Calculated properties

CGa₂LaOs₂ (space group P4/mmm) by DFT-PBEsol → cell volume per atom 15.9 Å^3/atom